LAK on r2SCAN geometries gives an O atom (bonded to 2 In and 2 Zn; 3.15 Å from the defect) at an O vacancy holding two H (charge +2; as one H on metal and a hydroxyl; the missing O was bonded to 1 In, 1 Ga and 1 Zn; nearest metals Zn at 1.9 Å, Ga at 2.0 Å, In at 2.5 Å, Ga at 2.7 Å and Ga at 3.1 Å) in am-InGaZnO4 (remark: such values missed their lab check; a learned potential made the glass) a quadrupole coupling C_Q of ¹⁷O of 1.64 MHz.